First-principles data

Task: estimate the r2SCAN+rVV10 result for an In atom (bonded to 3 C, and to O of the surface) of intact adsorbed InMe3 on hydroxylated anatase TiO₂(001) slab with 4.7 terminally bound OH per nm² of surface (surface concentration Γ = 0.78 nm⁻²) (remark: the real surface's full reconstruction is left out).
Answer: shortest bond length In-C 2.18 Å, longest bond length In-C 2.19 Å, bond length In-O (to the surface) 2.35 Å and height above the adsorbate-free surface's top heavy atom 2.2 Å